DFT results

Calculations on the (0001) surface of Co5Ni26Si12 [P321] with learned potential, on a structure that it relaxed and DFT didn't yield an E<sub>ads</sub>(C) from an ML potential on its own relaxed geometry without DFT relaxation of 2.27 eV, an E<sub>ads</sub>(O) from an ML potential on its own relaxed geometry without DFT relaxation of 0.12 eV and a ΔE_C* − ΔE_O* (ML potential, geometry relaxed by the same potential and not by DFT) of 2.15 eV. With learned potential, on a structure that it relaxed and DFT didn't, we obtain for the (10-10) facet of PdPtSb<sub>2</sub> [P-3m1, #164] an E<sub>ads</sub>(C) from an ML potential on its own relaxed geometry without DFT relaxation of 4.36 eV, a CH<sub>3</sub> adsorption energy from a machine learning potential (structure relaxed with that potential, not DFT) of 0.81 eV and a machine-learning force field (MLFF) ΔE<sub>ads</sub>(C) − ΔE<sub>ads</sub>(CH<sub>3</sub>) after MLFF relaxation with no DFT refinement of 3.56 eV.